Calculated properties

When the reaction Ru(EtCp)(dmpd)* + O* → Ru(EtCp)* + CH3C(CH2)CHC(CH3)CH2O* on Ru(0001) (dmpd: 2,4-dimethylpentadienyl) is calculated with RPBE//rev-vdW-DF2 (remark: this method puts whole depositions too far uphill; an adsorbed state has a lower form, perhaps behind a barrier), the ΔE$_{rxn}$ (species adsorbed separately) is -0.97 eV.
We ran optB88-vdW//rev-vdW-DF2 on bond scission in adsorbed AlH$_{3}$(N(CH$_{3}$)$_{3}$) yielding the adsorbates AlH$_{3}$ and N(CH$_{3}$)$_{3}$ on the Mo(110) facet (remark: this method puts whole depositions too far uphill) and found that its ΔE$_{rxn}$ (species adsorbed separately) is 0.53 eV.
When CH$_{3}$CHOH* → CH$_{3}$COH* + H* on Rh(111) is calculated with optB88-vdW//rev-vdW-DF2 (remark: not checked against measurements), the ΔE$_{rxn}$ (species adsorbed separately) is -0.25 eV.
We ran rev-vdW-DF2 on CCH$_{2}$CH$_{2}$CH(O)CHC* → CCHCH$_{2}$CH(O)CHC* + H* on W(110) (remark: not checked against measurements) and found that its ΔE$_{rxn}$ (species adsorbed separately) is -0.24 eV.
We ran HSE06-D3(BJ)//r2SCAN+rVV10 on the reaction [C2H3O2]* + Ta(NMe2)5 → NMe2* + [C2H3O2]Ta(NMe2)4 (Ta(NMe2)5 = pentakis(dimethylamido)tantalum) at a full inhibitor layer of acetic acid (bound by AcOH + OH* → C2H3O2* + H2O; 3.4 per nm²), less one molecule per cell, on OH-terminated amorphous SiO$_{2}$ (4.1 OH nm⁻²) (in-plane cell area 1.45 nm²) (remark: not checked against measurements; one patch of a glass that a learned potential made; the slab has a lower form) and found that its E(adsorbed products) − E(separated reactants) is -0.81 eV.
When the reaction MoO(OH)* + H* → MoO* + H2O* on Si-terminated hexagonal MoSi2(10-11) is calculated with optB88-vdW//rev-vdW-DF2 (remark: this method puts whole depositions too far uphill), the ΔE$_{rxn}$ (species adsorbed separately) is 1.51 eV.
We ran rev-vdW-DF2 on the decomposition of adsorbed cyclo[CH(O)CH$_{2}$CH$_{2}$CHCHCH$_{2}$CH$_{2}$CH] to adsorbed 1,5-cyclooctadiene and adsorbed O on Ir(111) (cod: 1,5-cyclooctadiene) (remark: not checked against measurements) and found that its ΔE$_{rxn}$ (species adsorbed separately) is -0.23 eV.
We ran rev-vdW-DF2//r2SCAN+rVV10 on the reaction PhSH → SH* + C6H5* (PhSH = benzenethiol) on bare TiN(100) (1.16 nm² cell) (remark: not checked against measurements) and found that its E(adsorbed products) − E(separated reactants) is -1.18 eV.
When the reaction O2* → 2 O* on Co/Si-terminated CoSi2(110) is calculated with optB88-vdW//rev-vdW-DF2 (remark: not checked against measurements), the ΔE$_{rxn}$ (species adsorbed separately) is -4.48 eV.